Calculated properties

Q: What does r2SCAN give for cubic K3SbS3 (potassium trithioantimonate(III)) (P2_13, #198)?
A: The enthalpy of formation is -1.17 eV/atom.

Task: estimate the r2SCAN result for orthorhombic Rh1 Sn2 (Cmce, #64).
Answer: enthalpy of formation -0.40 eV/atom